{"formula": "aluminium nitride", "case": "complex of an Al vacancy and Al-site Si (V_Al–Si_Al), charge 0, spin 1, about C1 symmetry, nucleus: N with 3 Al at 1.81 to 1.82 Å, 3.4 Å from the atom with the most spin", "xc": "HSE06", "nitrogen-14 hyperfine interaction tensor eigenvalue closest to zero [MHz]": 2.67, "nitrogen-14 hyperfine interaction tensor eigenvalue with the middle absolute value [MHz]": 3.11, "principal ¹⁴N hyperfine coupling constant of largest magnitude [MHz]": 13.8, "part of the ¹⁴N hyperfine constant a_iso due to core-electron spin polarization [MHz]": -3.73}